{"formula": "ordered W0.5Mo0.5S2", "sg": "P-3m1, No. 164", "case": "S vacancy (V_S), site 2d at 1/3 2/3 0.44, in the growth that favours it most", "xc": "r2SCAN+rVV10 with HSE06 band edges", "formation energy with Fermi level in mid gap [eV]": 1.77}